When BiMnO(AsO4) [P-1] (T = 600 K) is calculated with r2SCAN+U, the lattice thermal conductivity κL of an individual 100 nm crystallite along the a axis is 1.4 W/m-K, the lattice thermal conductivity along the b axis within a single 100 nm grain is 1.5 W/m-K and the lattice thermal conductivity along the c axis within a single 100 nm grain is 1.4 W/m-K.

We ran r2SCAN+U on Ba3Mn2V4O14F2 [C2/m] (T = 600 K) and found that its lattice thermal conductivity κL of an individual 100 nm crystallite along the a axis is 0.87 W/m-K, its lattice thermal conductivity along the b axis within a single 100 nm grain is 1.4 W/m-K and its lattice thermal conductivity along the c axis within a single 100 nm grain is 0.93 W/m-K.

We ran r2SCAN on YSc3(BO3)4 [P-1] (T = 600 K) and found that its lattice thermal conductivity κL of an individual 100 nm crystallite along the a axis is 3.7 W/m-K, its lattice thermal conductivity along the b axis within a single 100 nm grain is 3.2 W/m-K and its lattice thermal conductivity along the c axis within a single 100 nm grain is 3.3 W/m-K.

We ran r2SCAN on RbZnBP2O8 [P-1] (at 600 K) and found that its lattice thermal conductivity κL of an individual 100 nm crystallite along the a axis is 1.4 W/m-K, its lattice thermal conductivity along the b axis within a single 100 nm grain is 0.83 W/m-K and its lattice thermal conductivity along the c axis within a single 100 nm grain is 0.96 W/m-K.